Simulation summary

compound; symmetry; theory; remark; highest-frequency Γ mode without LO–TO splitting [cm-1]
InN₃Y₂; Immm, No. 71; SevenNet-0+D3(BJ) (machine-learned potential); without LO-TO splitting; 474